First-principles data

Calculations on rhombohedral ZnHf$_{2}$N$_{3}$ in R3m with r2SCAN yield a density of 10.78 g/cm³, an energy above competing phases of 112 meV/atom, a cohesive energy of 6.13 eV/atom and a states at Fermi level of 0.18 per eV per atom.

Calculations on K5InB6O12 in C2 with r2SCAN yield a density of 2.70 g/cm³, an energy above competing phases of 49 meV/atom and a cohesive energy of 5.60 eV/atom.

Calculations on tetragonal BiOBr in P4/nmm with r2SCAN+D4 yield a density of 7.97 g/cm³ and an energy above competing phases of -79 meV/atom. When it is measured, the density is 8.082 g/cm³ (tetragonal, E0_1 type).

With r2SCAN+rVV10, we obtain for Tl2P2S6 in Immm a density of 4.54 g/cm³, an energy above competing phases of -44 meV/atom and a cohesive energy of 3.44 eV/atom.

With r2SCAN, we obtain for hexagonal Mg$_{3}$Ti$_{2}$B$_{10}$ in P6/mmm a density of 3.35 g/cm³, an energy above competing phases of 5 meV/atom, a cohesive energy of 5.64 eV/atom and a states at Fermi level of 0.13 per eV per atom.

With r2SCAN+rVV10, we obtain for CsAgCdSe2 in Cmme a density of 5.62 g/cm³, an energy above competing phases of 8 meV/atom and a cohesive energy of 2.97 eV/atom.

Calculations on trigonal Ba$_{3}$CdIn$_{2}$ in P$\bar{3}$m1 with r2SCAN yield a density of 5.42 g/cm³, an energy above competing phases of 32 meV/atom, a cohesive energy of 2.47 eV/atom and a states at Fermi level of 0.69 per eV per atom.

Calculations on rhombohedral Li$_{2}$Ti$_{2}$CO$_{2}$ in R$\bar{3}$m with r2SCAN yield a density of 4.05 g/cm³, a cohesive energy of 5.58 eV/atom and a states at Fermi level of 0.119 per eV per atom.

Calculations on trigonal Hf$_{2}$SbN$_{2}$ in P$\bar{3}$m1 with r2SCAN yield a density of 10.24 g/cm³, a cohesive energy of 6.44 eV/atom and a states at Fermi level of 0.23 per eV per atom.

Calculations on tetragonal ThPd$_{2}$Ge$_{2}$ in I4/mmm with r2SCAN yield a density of 10.35 g/cm³, an energy above competing phases of -52 meV/atom, a cohesive energy of 5.21 eV/atom and a states at Fermi level of 0.41 per eV per atom.

With r2SCAN, we obtain for SrPtCd2 in Cmcm a density of 8.78 g/cm³, an energy above competing phases of -15 meV/atom, a cohesive energy of 3.01 eV/atom and a states at Fermi level of 0.50 per eV per atom.

Calculations on LaAu2Si2 in I4/mmm with r2SCAN yield a density of 9.72 g/cm³, an energy above competing phases of 113 meV/atom, a cohesive energy of 4.59 eV/atom and a states at Fermi level of 0.39 per eV per atom.

Calculations on tetragonal LaPtSi in I4$_{1}$md with r2SCAN+rVV10 yield a density of 9.11 g/cm³, an energy above competing phases of -57 meV/atom, a cohesive energy of 6.29 eV/atom and a states at Fermi level of 0.62 per eV per atom.

Calculations on triclinic Cr$_{2}$SeS$_{2}$ in P$\bar{1}$ with r2SCAN yield a density of 4.51 g/cm³, an energy above competing phases of 8 meV/atom and a cohesive energy of 4.05 eV/atom.

With r2SCAN+rVV10, we obtain for rhombohedral GaGeTe in R$\bar{3}$m a density of 5.40 g/cm³, an energy above competing phases of -3 meV/atom and a cohesive energy of 3.48 eV/atom. Experiment gives it a density of 5.3 g/cm³ (rhombohedral, directly measured, below X-ray density).

Calculations on orthorhombic CaTiO$_{3}$ with r2SCAN yield a density of 4.05 g/cm³ and a cohesive energy of 6.51 eV/atom. Measurements on CaTiO3 (Pnma) find a density of 4.1 g/cm³ (orthorhombic).